DFT results

Q: What does r2SCAN give for orthorhombic Mg2ZnSn2 in Ibam, no. 72?
A: The reflectance (450 nm) is 72 %, the reflectance (550 nm) is 66 %, the reflectance (633 nm) is 56 % and the reflectance (650 nm) is 55 %.

Q: What does r2SCAN give for tetragonal ScZr2Ge2 in P4/mbm, no. 127?
A: The reflectance (450 nm) is 46 %, the reflectance (550 nm) is 49 %, the reflectance (633 nm) is 47 % and the reflectance (650 nm) is 47 %.

Q: What does r2SCAN give for hexagonal Hf6IrSn2 in P-62m, no. 189?
A: The reflectance (450 nm) is 47 %, the reflectance (550 nm) is 51 %, the reflectance (633 nm) is 53 % and the reflectance (650 nm) is 53 %.

Q: What does r2SCAN give for LaPd2PtSi in P4mm?
A: The reflectance (450 nm) is 46 %, the reflectance (550 nm) is 45 %, the reflectance (633 nm) is 53 % and the reflectance (650 nm) is 55 %.

Task: estimate the r2SCAN result for orthorhombic Mg3Rh2Ga9 in Immm, no. 71.
Answer: reflectance (450 nm) 60 %, reflectance (550 nm) 61 %, reflectance (633 nm) 62 % and reflectance (650 nm) 62 %

Q: What does r2SCAN give for orthorhombic La6CuGa5 in Cmmm, no. 65?
A: The reflectance (450 nm) is 59 %, the reflectance (550 nm) is 61 %, the reflectance (633 nm) is 58 % and the reflectance (650 nm) is 59 %.

Task: estimate the r2SCAN+rVV10 result for CaY2P in R-3m.
Answer: reflectance (450 nm) 24 %, reflectance (550 nm) 32 %, reflectance (633 nm) 41 % and reflectance (650 nm) 43 %

Q: What does r2SCAN give for monoclinic Sc6Si2Se3S in C2/m, no. 12?
A: The reflectance (450 nm) is 33 %, the reflectance (550 nm) is 39 %, the reflectance (633 nm) is 42 % and the reflectance (650 nm) is 42 %.